First-principles data

Compound	Case	Functional	Remark	Result
amorphous SiO2 with 4.1 OH per nm²	reaction C4H10O3P* + H2O → BuPO3H2 + OH* at a full inhibitor layer of butylphosphonic acid (bound by BuPO3H2 + OH* → PC4H10O3* + H2O; 3.4 per nm²), 1.45 nm² cell	optB88-vdW//r2SCAN+rVV10	r2SCAN+rVV10 missed its lab check on layers' densities and losses; one patch of a glass that a learned potential made; the slab has a lower form	final-state energy with products adsorbed, relative to reactants at infinite separation -0.50 eV; reaction energy from the separated reactants to the separated products 0.79 eV; desorption energy E_des of the gas-phase product 1.29 eV
the reaction NbCp(CO)3* → Nb(CO)3* + (Cp)* on Si-terminated NbSi2(10-12)	-	RPBE//rev-vdW-DF2	this method puts whole depositions too far uphill; the surface itself rearranges	reaction energy with each species adsorbed separately -0.01 eV